With DFT-HSE06, we obtain for a defect pair of a F interstitial defect and a substitutional Al impurity at the Ga site in hexagonal gallium nitride (in its lowest form at each charge) (remark: not checked against measurements) a lowest principal value of the elastic dipole (positive if it expands the crystal) (charge -1, Fermi level at the valence band top) of 5.4 eV, a middle principal value of the elastic dipole (positive if it expands the crystal) (charge -1, Fermi level at the valence band top) of 7.3 eV and a highest principal value of the elastic dipole (positive if it expands the crystal) (charge -1, Fermi level at the valence band top) of 10.0 eV.
Calculations on a substitutional Ag impurity at the Si site in quartz (silica) (space group No. 154) (in its lowest form at each charge) with DFT-HSE06 (remark: depends on the cell's size; not checked against measurements) yield a lowest principal value of the elastic dipole (positive if it expands the crystal) (charge -1, Fermi level at the valence band top) of -0.6 eV, a middle principal value of the elastic dipole (positive if it expands the crystal) (charge -1, Fermi level at the valence band top) of 1.5 eV and a highest principal value of the elastic dipole (positive if it expands the crystal) (charge -1, Fermi level at the valence band top) of 17.1 eV.
Calculations on a Ni interstitial defect in wurtzite aluminum nitride (space group No. 186) (in the lowest form on its migration path) with DFT-r2SCAN (remark: not checked against measurements) yield a lowest principal value of the elastic dipole (positive if it expands the crystal) (charge 0) of 14.0 eV, a middle principal value of the elastic dipole (positive if it expands the crystal) (charge 0) of 14.4 eV and a highest principal value of the elastic dipole (positive if it expands the crystal) (charge 0) of 14.4 eV.
With DFT-r2SCAN, we obtain for a defect pair of a substitutional Ti impurity at the Hf site and a substitutional C impurity at the O site in hafnia (space group No. 29) (in its lowest form at each charge) (remark: not checked against measurements) a lowest principal value of the elastic dipole (positive if it expands the crystal) (charge -2, Fermi level at the valence band top) of 1.1 eV, a middle principal value of the elastic dipole (positive if it expands the crystal) (charge -2, Fermi level at the valence band top) of 6.7 eV and a highest principal value of the elastic dipole (positive if it expands the crystal) (charge -2, Fermi level at the valence band top) of 10.5 eV.